Computed values

Formula & Functional & Average number of nuclear-spin memories per center & Inhomogeneous spin coherence time [µs] & Hahn-echo decay time [ms] \\
\hline
3C-SiC:NV⁻ (Ge cap, strain (+1, +1, 0)%, 0.7% C-13, 4.7% Si-29) & VASP (PBE) and PyCCE & 0.501 & 2.51 & 1.48 \\
NV⁻ in diamond with cap Ge+Ge and back Ge at (+2, +2, −2)% strain, 0.57% ¹³C & VASP (PBE) and PyCCE & 0.167 & 4.14 & 1.70 \\